compound; space group; case; measured; functional; remark; calculated band gap [eV]
rocksalt barium monoxide; Fm-3m; -; band gap = 4.0 eV (rocksalt); r2SCAN meta-GGA; -; 2.4
rhombohedral Zn3In2O6; R3m; (0001)-plane biaxial strain: -1.5%; unstrained Zn3In2O6 (lamellar, wurtzite-type ZnO slabs interspersed with InO3 lamella, R-3m): band gap = 2.6 eV; r2SCAN0; -; 3.3
Li3Lu2ScPt3Si3; Imm2; -; -; HSE06 hybrid DFT; -; 1.3
trigonal dimagnesium silicate; P-3m1; (0001)-plane biaxial strain: +1%; unstrained Mg2SiO4 (forsterite, Pnma): band gap = 7.8 eV; evGW0@r2SCAN; -; 8.0
cubic Mg2RuH6; Fm-3m; -; -; HSE06 hybrid DFT; -; 4.4
orthorhombic Al5PAsSb3; Imm2; at 3 gigapascals; -; HSE06 hybrid DFT; -; 1.5
rhombohedral Ga2PSb; R3m; (0001)-plane biaxial strain: -1.2%; -; HSE06 hybrid DFT; -; 0.3
monoclinic RbPBr6; C2/m; +3% biaxial strain parallel to (001), zero out-of-plane strain; -; TPSSh; -; 1.4
rhombohedral Li7TaO6; R3; -; -; r2SCAN+D3(BJ)-ATM; -; 5.0
Mg2Pb3S3Se2; R-3m; +2% biaxial strain in the (10-10) plane; -; GGA-PBEsol; -; 0.3
rhombohedral CoZnSn2O6; R3; -; -; HSE06 hybrid DFT; doubtful; 2.6
triclinic VRuCoPt; P-1; -; -; HSE06 hybrid DFT; -; 0.0